DFT results

formula, case, functional, remark, surface formation energy [J m-2]
CsCl-type VRu (1 1 0), thickness t = 12.6 Å, WC, doubtful: it includes the strain energy of another functional's geometry, 2.57